We ran vdW-DF-cx on W₄C₃ (space group #65) (remark: doubtful: it includes the strain energy of another functional's geometry) and found that its energy of formation is 0.03 eV/atom. When GaAuSe₂ (space group #122) is calculated with LDA (remark: doubtful: it includes the strain energy of another functional's geometry), the energy of formation is -0.26 eV/atom. We ran HSE06 on CaGeAs₂ (space group #122) and found that its energy of formation is -0.57 eV/atom. We ran optB88-vdW on Hf₃WS₈ (space group #187) and found that its energy of formation is -1.45 eV/atom.